formula  system  method  remark  result
chlorine-passivated Si0.5Ge0.5(100)-2×1 surface (one Cl on each dimer atom)  surface Si atom (bonded to Si and 2 Ge, and to O of the adsorbate; 2.7 Å below the adsorbate-free surface's top heavy atom) beside intact adsorbed O2, coverage = 0.82/nm2  r²SCAN ΔSCF on r²SCAN+rVV10 geometries  one random arrangement of the alloy; at best metastable, as a reacted form is lower; a bond of the surface opens  core-level Si 2p3/2 binding energy (from the vacuum level of the adsorbate-free surface, calibrated to one measured line) 105.86 eV; core-level Si 2p3/2 binding-energy shift (relative to the substrate's own line) 0.55 eV; initial-state part of the Si 2p3/2 shift (relative to the substrate's own line) 0.40 eV; final-state (screening) part of the Si 2p3/2 shift (relative to the substrate's own line) 0.15 eV
clean silicon (111) surface with its 2×2 adatom–rest-atom reconstruction  surface Si atom (bonded to 3 Si, and to O of the adsorbate; 1.1 Å below the adsorbate-free surface's top heavy atom) beside reacted MoO2Cl2 (split into ClMoO2 (on Si) and Cl (on Si)), coverage = 0.65/nm2  PBEsol ΔSCF on r²SCAN+rVV10 geometries  its lab check passed, but had no case like this; the real surface's full reconstruction is left out; other products may be lower; less sure, as electrons probably drifted into a level that the hole pulls down  core-level Si 2p3/2 binding energy (from the vacuum level of the adsorbate-free surface, calibrated to one measured line) 105.02 eV; core-level Si 2p3/2 binding-energy shift (relative to the substrate's own line) 0.80 eV